First-principles data

Calculations on a Zn atom (bonded to 4 O; 2.59 Å from the defect) at interstitial H (charge +1; as a hydroxyl; nearest metals In at 2.6 Å, Zn at 2.6 Å, In at 2.7 Å, In at 3.1 Å and In at 3.2 Å) in amorphous oxide of In and Zn in the atomic ratio 2:1 with r²SCAN (remark: not checked against measurements; a learned potential made the glass; includes a lasting rearrangement of the glass; without the cell's charged background, about 0.2 eV higher per unit of positive charge; with the core hole its sign may differ) yield an initial-state Zn 1s binding energy relative to the average for zinc in the defect-free film of 0.50 eV and an initial-state Zn 1s core-level binding energy shift relative to the same atom in the defect-free structure of 0.22 eV.
With HSE06, we obtain for As on Si's site next to interstitial H in α-quartz SiO2 (space group P3221) (charge +1, spin 1/2, about C1 symmetry, nucleus: O with 1 Si at 1.66 Å and 1 As at 1.73 Å, 1.73 Å from the atom with the most spin) (remark: this charge is never the stable one) a PAW-sphere p spin population of the atom of 0.181 electrons.
With rev-vdW-DF2, we obtain for the conversion of adsorbed Al(C₂H₅)₂ and adsorbed IrF₆ into adsorbed Al(C₂H₅)₂F and adsorbed IrF₅ on Al/Ir-terminated IrAl(110) (remark: this method puts whole depositions too far uphill; the surface itself rearranges) a ΔE of reaction with adsorbates at infinite separation of -3.04 eV.
Calculations on solid Zn2(C7H16NO)2(Et)2 (C7H16NO has SMILES CN(C)CCC(C)(C)[O-]) (molecular crystal, space group P21/c, 2 formula units per primitive cell) with rev-vdW-DF2 yield a mass density of 1.349 g/cm³, a lattice parameter along the unique axis of 7.803 Å and a lowest zone-centre optical phonon wavenumber of 34 1/cm.